Si(100)-(2×1), with one H on each dimer atom, etch step (*Si)2(*SiH)SiH + H(g) → (*Si)(*SiH)SiH2 + *Si• (H• breaking the Si-Si back bond), 1.18 nm² cell / RPBE//r²SCAN+rVV10 (remark: not checked against measurements) / ΔE from the separated reactants to the product: -0.85 eV
dissociative electron ionisation of an isolated SbFCl2 molecule into SbFCl⁺, atomic chlorine and 2 outgoing electrons / B2GP-PLYP-D3(BJ)//ωB97X-D3(BJ) (remark: not checked against measurements) / thermodynamic energy threshold E_thr at 0 K: 11.87 eV
alpha-quartz SiO2 (#154), copper interstitial defect paired with substitutional nitrogen on the oxygen site, most stable geometry for each charge state / DD-r²SCAN (remark: the supercell may bias an open shell's anisotropy; not checked against measurements) / lowest principal value of the force dipole tensor at defect charge q = +2, Fermi level at the top of the valence band (positive when it dilates the crystal): -3.0 eV / middle principal elastic dipole moment at charge +2, Fermi level at VBM (sign convention: positive expands the crystal): 2.8 eV / elastic dipole tensor, max. principal value (q = +2, E_F at VBM, > 0 for expansion): 3.3 eV
isolated neutral F–Y atom pair, most stable electronic state found within the spin-unrestricted approach / scalar-relativistic r²SCAN / ⟨S²⟩ at 0.15 Å: 0.00 / ⟨S²⟩ at 0.2 Å: 2.00 / ⟨S²⟩ at 0.25 Å: 2.00 / ⟨S²⟩ at 0.3 Å: 1.00 / ⟨S²⟩ at 0.35 Å: 1.00 / ⟨S²⟩ at 0.4 Å: 1.00